{"compound": "cubic RhPdIn2", "space_group": "Pm-3m, cubic", "method": "mBEEF", "remark": "doubtful: it includes the strain energy of another functional's geometry", "energy relative to the ordered Fm-3m structure [meV/atom]": -13.25}
{"compound": "tetragonal Ba2YAuO6", "space_group": "P4/mmm, tetragonal", "system": "P4/mmm order with 33% unlike pairs", "method": "PET-OMAD-S (machine-learned potential)", "energy relative to the ordered Fm-3m structure [meV/atom]": 173.4}
{"compound": "tetragonal Sr2ZrPdO6", "space_group": "P4/mmm, tetragonal", "system": "P4/mmm order with 33% unlike pairs", "method": "mBEEF", "remark": "doubtful: it includes the strain energy of another functional's geometry", "energy relative to the ordered Fm-3m structure [meV/atom]": 82.15}
{"compound": "K2HfTaO6", "space_group": "P4/mmm", "system": "P4/mmm order with 67% unlike pairs", "method": "SCAN+rVV10", "remark": "doubtful: it includes the strain energy of another functional's geometry", "energy relative to the ordered Fm-3m structure [meV/atom]": 9.385}
{"compound": "tetragonal Sr2AgBi", "space_group": "P4/mmm, tetragonal", "system": "P4/mmm order with 33% unlike pairs", "method": "PET-OMat-S (machine-learned potential)", "energy relative to the ordered Fm-3m structure [meV/atom]": 85.86}
{"compound": "tetragonal Pb2HfNbO6", "space_group": "P4/mmm, tetragonal", "system": "P4/mmm order with 33% unlike pairs", "method": "HSE06 hybrid DFT", "remark": "doubtful: it includes the strain energy of another functional's geometry", "energy relative to the ordered Fm-3m structure [meV/atom]": -7.091}
{"compound": "tetragonal magnesium hexafluorostannate", "space_group": "P4/mmm, tetragonal", "system": "P4/mmm order with 33% unlike pairs", "method": "PBEsol+D3", "remark": "doubtful: it includes the strain energy of another functional's geometry", "energy relative to the ordered Fm-3m structure [meV/atom]": 265.1}
{"compound": "tetragonal PtNiAl2", "space_group": "P4/mmm, tetragonal", "system": "P4/mmm order with 33% unlike pairs", "method": "RPA@r2SCAN", "energy relative to the ordered Fm-3m structure [meV/atom]": 36.86}
{"compound": "tetragonal magnesium hexafluorozirconate", "space_group": "P4/mmm, tetragonal", "system": "P4/mmm order with 67% unlike pairs", "method": "HSE06 hybrid DFT", "energy relative to the ordered Fm-3m structure [meV/atom]": 85.88}
{"compound": "tetragonal Ca6SnSiO2", "space_group": "P4/mmm, tetragonal", "system": "P4/mmm order with 67% unlike pairs", "method": "DFT-LDA", "remark": "doubtful: it includes the strain energy of another functional's geometry", "energy relative to the ordered Fm-3m structure [meV/atom]": -2.546}
{"compound": "tetragonal Ba2ScSnO6", "space_group": "P4/mmm, tetragonal", "system": "P4/mmm order with 33% unlike pairs", "method": "HSE06 hybrid DFT", "remark": "doubtful: it includes the strain energy of another functional's geometry", "energy relative to the ordered Fm-3m structure [meV/atom]": 16.86}
{"compound": "tetragonal NiTaF6", "space_group": "P4/mmm, tetragonal", "system": "P4/mmm order with 67% unlike pairs", "method": "MACE-MPA-0 (machine-learned potential)", "energy relative to the ordered Fm-3m structure [meV/atom]": 70.71}